HSE06@PBE gives Al₆PAs₅ in P3m1 a calculated E_g (direct) of 2.393 eV.

DFT-PBEsol gives ScGaN₂ in C2/m a calculated E_g (direct) of 1.257 eV.

HSE06@PBE gives Li₂GeWO₆ in R3̄ (+1.2% biaxial strain in the (10-10) plane) a calculated E_g (direct) of 4.574 eV.

r2SCAN+D3(BJ) predicts that MgSn5O6 in Cm has a calculated E_g (direct) of 1.514 eV.